Calculated properties

With DFT (PBEsol), we obtain for KNaMnCl6 (space group C2, No. 5) (120-degree spiral spin configuration) a mean distance to the nearest neighbour of 2.412 Å.
Calculations on Mo2FeTe4 (space group P-1, No. 2) (in the Mo2RuTe4 lattice) with HSE06 hybrid DFT yield a mean distance to the nearest neighbour of 2.581 Å and a mean distance from the Fe site to its 9 nearest neighbours of 2.647 Å.
Calculations on PtSi (space group P63/mmc, No. 194) (in the PtGe lattice) with r2SCAN meta-GGA yield a mean distance to the nearest neighbour of 2.590 Å and a mean distance from the Si site to its 6 nearest neighbours of 2.590 Å.
Calculations on C12H4Br4Se2S4 (space group P-1, No. 2) (in the C12H4I4Se2S4 lattice) with r²SCAN+rVV10 yield a mean distance to the nearest neighbour of 1.463 Å and a mean distance from the Br site to its first shell of neighbours of 1.900 Å.